DFT results

tetragonal InB4PSb4 in #82 / PBEsol / E_form: 0.33 eV per atom
MoSi2-type Ti2Pd in #139, -2.25% uniaxial strain along [100], other dimensions held / PBEsol+SOC / mean density of states in a window of roughly ±0.2 eV centred on EF: 0.659 states/eV per atom / ⟨vF⟩: 3.941 10⁵ m/s